Calculated properties

BaAu$_4$Bi$_2$ in R$\bar{3}$m, -1% (0001) biaxial strain; PBE; cell length a: 4.881 Å; length of lattice vector c: 28.39 Å; volumetric mass density: 11.42 g/cm^3; ⟨d$_{NN}$⟩: 2.963 Å; shortest Bi–X distance (X in the first shell): 2.864 Å; longest Bi bond length in the first coordination shell: 3.033 Å
ordered Sn$_{0.0625}$Ge$_{0.0625}$Si$_{0.875}$ in P$\bar{4}$2m; r²SCAN+rVV10+SOC; conduction-band effective mass: 0.27 m_0
ε-FeSi, +0.8% axial strain in the [111] direction; SevenNet-0 (machine-learned potential); lowest zone-center optical phonon frequency (negative if imaginary): 113.0 cm⁻¹
Hf2SrBaO6 in Fm-3m; LDA; computed minimum direct band gap: 3.530 eV
SnGeSeTe, free-standing 2D crystal, uniaxial Δa/a$_0$ = +1%, with a the shortest lattice vector; rev-vdW-DF2; cell length a: 4.239 Å; b-axis lattice constant: 4.558 Å; ⟨d$_{NN}$⟩: 2.730 Å; vertical height h between the lowest and highest atoms: 8.722 Å; shortest Ge–X distance (X in the first shell): 2.545 Å; longest Ge bond length in the first coordination shell: 2.833 Å
ordered W$_{0.375}$Mo$_{0.625}$ in C2, -1.2% (001) biaxial strain; EAM (force field); E(ε) − E(0): 7.179 meV/atom; mean biaxial stress (tension positive): -6.142 GPa
CdZnSSe in P3m1, -2.25% biaxial strain in the (0001) plane, other dimensions held; LDA; ⟨d$_{NN}$⟩: 2.367 Å; shortest Zn–X distance (X in the first shell): 2.326 Å; longest Zn bond length in the first coordination shell: 2.374 Å
CaF2 in Fm-3m; PBE; bulk modulus B: 78 GPa [expt.: bulk modulus = 82.74 GPa]